NbPdB (space group Cmcm), face: (0 1 0), rich: Nb by r2SCAN → (010) surface energy γ for the lowest-energy termination at the niobium-rich limit 1.91 J m-2, WF of the (010) termination with the lowest surface energy at the Nb-rich chemical potential limit 4.56 eV